DFT results

Calculations on thermal ALD of Ru on Ru(0001) from RuCl4, then CH3OH (doses: 10 Pa for 2 s then 100 Pa for 10 s, with 5 s purges) with a mean-field microkinetic model on r2SCAN+rVV10//rev-vdW-DF2 (worse than guessing on published processes) (remark: this model missed its lab check; the precursor may be bound too weakly, as this method favours another spin; unlimited, CVD-like growth from an endless supply of gas) yield a net Ru growth per cycle (300 °C) of 0.80 atoms/nm².